Crystal	Case	Theory	Remark	Gibbs free energy of reaction at 298 K and 1 bar [kJ mol⁻¹]	Gibbs free energy of reaction at 500 K and 1 bar [kJ mol⁻¹]	Gibbs free energy of reaction at 700 K and 1 bar [kJ mol⁻¹]
gas-phase reaction Ga(Me-amd) + H2O → Ga(OH) + HMe-amd	Me-amd: N,N'-dimethylacetamidinato	ωB97M-V//PBE0-D3(BJ)	not checked against measurements	-16	-20	-24